Computed values

Calculations on the breaking of the Ta-O bond in a cluster model of Ta2O5, TaO(OH)2-OTaO(OH)2, on reaction with F⁻ in the aqueous phase (3 additional explicit water molecules, 1 M etchant, alternative to the lowest pathway found, incoming group binds to the metal first) with LC-ωPBE-D3(BJ)/SMD//B3LYP-D4 (remark: this method missed its lab check; the metal has fewer neighbors than in many solids, so may react far more easily than its film; the metal may hold too few waters; ωB97M-V's barriers on metals are below measured ones; forms with a further bridge, which can be much lower, were left out) yield an overall free-energy barrier ΔG‡ (25 °C, largest climb from the reactants or any earlier minimum) of 54.8 kJ/mol.

With ωB97M-V/SMD//B3LYP-D4, we obtain for silicon–carbon bond scission by the OH⁻ ion in water for SiC or SiCO modeled as the cluster Si(OH)3-CH2SiH3 (with 6 extra explicit water molecules and 1 M etchant, via an associative route) (remark: this method missed its lab check; B3LYP-D4 and ωB97M-V disagree, so the saddle may be misplaced) an overall free-energy barrier ΔG‡ (25 °C, largest climb from the reactants or any earlier minimum) of 110.6 kJ/mol, a lg(k/s⁻¹) per bond from Eyring theory at 25 °C and c(etchant) = 1 mol/L of -6.6 and a log_10 of the second-order transition-state theory rate constant per bond in M⁻¹ s⁻¹ (25 °C, dilute limit) of -3.3.

Calculations on the Si–N bond-breaking reaction of SiF3-NHSiH3 (a cluster representing silicon nitride) with HF and H3PO4 in water (with 3 extra water molecules treated explicitly, 1 mol L⁻¹ preassembled etchant, via an associative pathway) with LC-ωPBE-D3(BJ)/SMD//B3LYP-D4 (remark: this method missed its lab check; rough, as its top isn't a saddle; ωB97M-V's Si-N barriers are far below those from measured etch rates) yield an activation free energy at 25 °C (largest rise from the reactants or any earlier minimum, on or off the pathway) of 58.9 kJ/mol and a log10(k_Eyring/s⁻¹) per bond at 25 °C with 1 mol/L pre-associated etchant of 2.5.

Calculations on the reaction in which ClO⁻ in water oxidizes the silicon–silicon bond of the Si model cluster SiH(SiH3)2-SiH3 (extra explicit H2O: 3, etchant: 1 mol/L, mechanism: one-step oxidation) with LC-ωPBE-D3(BJ)/SMD//B3LYP-D4 (remark: this method missed its lab check) yield an overall free-energy barrier ΔG‡ (25 °C, largest climb from the reactants or any earlier minimum) of 77.2 kJ/mol and a lg(k/s⁻¹) per bond from Eyring theory at 25 °C and c(etchant) = 1 mol/L of -0.7.

With ωB97M-V/C-PCM//B3LYP-D4, we obtain for the Si-N cleavage reaction in the SiN_x wet etch by aqueous H3PO4 (model cluster Si(NH2)3-N(SiH3)2) (with 3 extra explicit water molecules and 1 M etchant, via an associative route) (remark: this method missed its lab check; probably overstates the barrier, as another protonated group would leave first; ωB97M-V's Si-N barriers are far below those from measured etch rates) an overall free-energy barrier ΔG‡ (25 °C, largest climb from the reactants or any earlier minimum) of 77.3 kJ/mol and a lg(k/s⁻¹) per bond from Eyring theory at 25 °C and c(etchant) = 1 mol/L of -0.7.

With DLPNO-CCSD(T)/CBS//B3LYP-D4 plus ωB97M-V/SMD solvation, we obtain for the aqueous Si(OH)2F-H + F⁻ reaction (Si–H scission) (3 additional explicit waters, etchant concentration 1 mol/L, associative mechanism, alternative to the lowest-energy path located) (remark: this method missed its lab check) an overall free-energy barrier ΔG‡ (25 °C, largest climb from the reactants or any earlier minimum) of 96.8 kJ/mol.

Calculations on Si–O bond cleavage in Si(OH)3-OSi(OH)3 (a cluster model of SiO2) by OH⁻ in aqueous solution (with 6 extra explicit water molecules and 1 M etchant, via an associative route) with ωB97M-V/C-PCM//B3LYP-D4 (remark: this method missed its lab check) yield an overall free-energy barrier ΔG‡ (25 °C, largest climb from the reactants or any earlier minimum) of 60.3 kJ/mol and a lg(k/s⁻¹) per bond from Eyring theory at 25 °C and c(etchant) = 1 mol/L of 2.2.

Calculations on Ge–Si bond breaking mediated by two HF in the SiGe model compound Ge(SiH3)(OH)2-SiH3 in water (associative route in 1 M pre-associated etchant with 3 extra explicit solvent waters, an alternative to the lowest-lying route located) with PBE0-D3(BJ)/SMD//B3LYP-D4 (remark: this method missed its lab check; ωB97M-V's barriers for Ge and SiGe are far above those from measured etch rates) yield an overall free-energy barrier ΔG‡ (25 °C, largest climb from the reactants or any earlier minimum) of 147.7 kJ/mol.